Within DFT-PBE, Gd$_2$SeP in No. 166 (under biaxial strain of +1.5% in the (0001) plane) is found to have a magnetization M of 0.00 Bohr magnetons per atom.

Within PBE+U, MnTiCaSrO$_6$ in No. 47 is found to have a magnetization M of 0.30 Bohr magnetons per atom.